{"compound": "(10-10)-oriented hexagonal RuSc6P2 surface", "space_group": "P-62m", "system": "t_film = 6.2 Å", "method": "r²SCAN", "work function [eV]": 3.0}
{"compound": "(10-10)-oriented MgZn2-type Mg2Ba surface", "system": "t_film = 5.7 Å", "method": "r²SCAN", "work function [eV]": 2.4}